Simulation summary

According to r²SCAN+U, PtNiO3 (R-3, #148) has a C15 of -23.2 GPa.